DFT results

Within r2SCAN, Fr2InBr5 (space group P4/mmm) is found to have a cell volume per atom of 42.9 Å³ per atom.